Within r2SCAN, La$_3$NiFeS$_7$ (P6$_3$) is found to have an atomic volume of 22.5 Å³/atom.